Calculated properties

| crystal | space group | method | bulk modulus K [GPa] |
|---|---|---|---|
| MnFePtNi | Pmm2, orthorhombic | PET-OMat-S (machine-learned potential) | 135 |
| Mg3PdNi8 | P-4m2, tetragonal | SevenNet-l3i5 (machine-learned potential) | 140 |
| Li6SbBi | R-3m | DFT-PBEsol | 32 |
| ordered Sn0.375Ge0.375Si0.25 | P3m1, trigonal | SevenNet-0 (machine-learned potential) | 48 |